First-principles data

Within r²SCAN+rVV10, FeBSe3 (Cc) is found to have a formation energy from the elements of -0.20 eV per atom.
MnRhZrO5 (P2_1/c) was studied in r²SCAN+U, where its volumetric mass density equals 6.21 g/cc and its E_hull (compound itself excluded from the hull) equals 51 meV per atom.
FeCo2Cu (P4/nmm) was studied in DFT (r2SCAN), where its formation energy from the elements equals -0.03 eV per atom.
Zn2InCrS5 (Cm) was studied in r²SCAN+rVV10, where its formation energy from the elements equals -0.91 eV per atom.